First-principles data

## Ta2TiSiC4 [P3m1], P3m1 order with 30% unlike pairs
GGA-PBEsol results
atomic volume: 12.7 A^3/atom

## Ag4NiIn3 [P2/m], +3% biaxial strain in the (100) plane
r²SCAN results
longest Ag–neighbour distance in the first coordination sphere: 3.931 Å

## LiNbTe2 [P63/mmc]
PET-MAD-S 1.6 (machine-learned potential) results
remark: without LO-TO splitting
maximum zone-center phonon frequency (no LO-TO splitting): 266 cm^-1

## Co2AlPb2 [P-3m1]
r2SCAN+rVV10 results
electronic density of states near the Fermi level (within about 0.2 eV): 0.869 states/eV per atom

## TeP2O6F2 [P-3], +2% biaxial strain in the (0001) plane
HSE12s results
computed smallest direct gap: 5.082 eV

## Sn2Ge2SeTe3 [Cmmm]
PET-OMAD-S (machine-learned potential) results
remark: without LO-TO splitting
maximum zone-center phonon frequency (no LO-TO splitting): 152 cm^-1

## Ra2SH2 [I4/mmm]
GGA-PBEsol results
C13: 21.26 GPa
C33: 76.99 GPa
C44: 11.54 GPa
median of the optical transition energies: 5.745 eV
Poisson's ratio from the Hill-averaged bulk and shear moduli: 0.310
longitudinal sound speed in the polycrystalline material: 2.982 km s⁻¹

## Ti2Ge2Te7 [C2/m]
GGA-PBEsol results
electronic density of states near the Fermi level (within about 0.4 eV): 0.569 states/eV per atom

## MgZn3Hg2Te6 [C2]
r²SCAN results
mh* (harmonic average over directions): 0.224 m_0

## AuAs3O6 [P2/m]
GGA-PBEsol results
remark: doubtful
computed band-gap energy: 0.27 eV

## SrCaTe4 [P4/nbm]
PET-OMat-S (machine-learned potential) results
minimum optical phonon frequency ω_min at the Γ point (imaginary modes negative): 33.58 cm^-1

## KScRu2O6 [P4/mmm], at 6 GPa
MACE-MPA-0 (machine-learned potential) results
atomic volume: 11.7 A^3/atom

## Co2Cu3In5 [P3m1], at 12 GPa
r²SCAN results
net spin moment: 0.24 μ_B/atom

## Sr2Cu2SiGe3 [Amm2]
PET-OMAD-S (machine-learned potential) results
remark: without LO-TO splitting
maximum zone-center phonon frequency (no LO-TO splitting): 338 cm^-1

## RbNaPb2Sb2 [P3m1]
HSE06 results
computed smallest direct gap: 0.755 eV

## TiSn2PtSe8 [P2/m]
HSE06+D3 results
computed smallest direct gap: 0.669 eV

## Hf6NO [R-3]
GGA-PBEsol results
remark: without LO-TO splitting
maximum zone-center phonon frequency (no LO-TO splitting): 542 cm^-1

## TiTa2NiSi4 [Pmm2]
GGA-PBEsol results
ΔEf: -0.38 eV per atom

## Sn2GePb [I-42d], +1.5% uniaxial strain along [001]
HSE06 results
computed band-gap energy: 0.00 eV

## KRhF6 [R-3]
r2SCAN+SOC results
maximum atom-resolved spin moment: 1.241 μ_B
magnitude of the largest atomic orbital magnetic moment: 0.018 μ_B

## C10H14O4Pt [P-1], at 6 GPa
HSE06 results
me*: 1.87 m_0

## NbNiMo4 [Cmmm], on the lattice of NbWMo4
HSE06 results
incompressibility: 194 GPa

## Ni2ZnSn4 [R-3m]
HSE06 results
electronic density of states near the Fermi level (within about 0.2 eV): 0.311 states/eV per atom

## Ti3Pt [Cmcm]
GGA-PBEsol results
ΔEf: -0.47 eV per atom

## Al5PAs4 [R-3m], +1.2% uniaxial strain along [0001]
HSE06 results
computed band-gap energy: 0.00 eV

## InAlTe2 [Cm]
LDA results
computed band-gap energy: 0.53 eV

## BaCaAl2O5 [Cm], on the lattice of SrCaAl2O5
GGA-PBEsol results
me*: 0.49 m_0

## HfTiZr2Ta4Ge4 [P4mm]
OFR2 results
electronic density of states near the Fermi level (within about 0.4 eV): 0.528 states/eV per atom

## SnVMoS6 [P3m1], at 2 GPa
r2SCAN+rVV10 results
atomic volume: 18.6 A^3/atom

## PdSnS4 [P2/m]
LDA results
remark: doubtful: it relaxed to a cell whose proportions differ from the given one's by over 8%
ΔEf: -0.53 eV per atom

## MgVBr6 [R-3]
PBEsol+SOC results
electronic density of states near the Fermi level (within about 0.2 eV): 0.637 states/eV per atom
maximum atom-resolved spin moment: 1.245 μ_B
magnitude of the largest atomic orbital magnetic moment: 0.100 μ_B

## InAl2 [P-3m1]
GGA-PBEsol results
remark: without LO-TO splitting
maximum zone-center phonon frequency (no LO-TO splitting): 255 cm^-1